TiV₂ZnC₂(0001) surface in R3̄m by r²SCAN → E_surf 1.81 J m⁻²
olivine-type Mg2SiS4 in Pnma, Li on Mg's site by r2SCAN+rVV10, against HSE06's band edges → dopant acceptor level above the VBM 0.69 eV, distance of the deepest charge transition level from the closer band edge 0.69 eV
Sr₄As₂Te in I4̄2d by r2SCAN+rVV10 → density ρ 4.73 g/cm3, decomposition energy (negative if stable) -25 meV/atom, cohesive energy (E_coh) 3.91 eV atom⁻¹
Sc₂MoO₆ in P4₂/mnm by HSE06 → calculated Eg 3.16 eV
zirconium digermanide(130) surface in Cmcm by r²SCAN → E_surf 1.29 J m⁻²
Ni₂Co₃O₈ in C2/m by r²SCAN → rigidity modulus 94 GPa, modulus of elasticity 241 GPa
MnTi₂O₅ in Pbam by r²SCAN → net spin moment 0.00 Bohr magnetons per atom
Ni2GaSi3 in R3m by r²SCAN → volume 13.3 Å^3/atom
Zr₃Tl₂N₂(0001) surface in R3̄m by r²SCAN (remark: on (0001), next to Tl) → r2SCAN dissociative adsorption energy of H₂ (adjacent fragments) 0.61 eV
Tl₂Ta₃HS₆ in P6₃/mcm by r2SCAN+rVV10 → E_form -1.02 eV atom⁻¹
Nd₃Os₄Ge₁₃(210) surface in Pm3̄n by r²SCAN → E_surf 1.14 J m⁻²
lanthanum oxybromide in P4/nmm by an estimate of Ce³⁺'s light (r2SCAN+U ΔSCF and a learned potential's force constants, scaled to measurement) → estimated Ce³⁺ 5d–4f photoluminescence (PL) energy 2.99 eV
ZnBe₂Te₃ in Cc by HSE06 → volume 24.4 Å^3/atom
Pd₅Si₂ in C2/c by r²SCAN → rigidity modulus 33 GPa, modulus of elasticity 93 GPa
CsSc2PaS4 in P-6m2, (0001) surface by r²SCAN → workfunction 1.91 eV
Y₂Si₃ in Cmcm by r²SCAN → bulk elastic modulus 94 GPa
ordered Sr₀.₅Ca₀.₅Se₀.₅S₀.₅ in R3m by r2SCAN+rVV10 → bulk elastic modulus 54 GPa
Sr₂₃HgSi₈O₄₀ in P2 by r²SCAN → density ρ 4.90 g/cm3, decomposition energy (negative if stable) 21 meV/atom, cohesive energy (E_coh) 5.82 eV atom⁻¹
Zr6Pb3C4 in P-6m2 by PBEsol → E_form -0.75 eV atom⁻¹
Cs₂MgAuAs in P4/nmm by r²SCAN → volume 36.3 Å^3/atom
TmCo4Sn6 in I-42m by r²SCAN (remark: 4f moments left out) → net spin moment 0.12 Bohr magnetons per atom
Hf₄O₅(110) surface in I4/m by r²SCAN → E_surf 0.16 J m⁻²
LaGa₃Te₆ in C2/c by r2SCAN+rVV10 → volume 32.6 Å^3/atom
La₂Y₅Hf₆N₁₅(111) surface in Cm by r²SCAN → E_surf 1.93 J m⁻²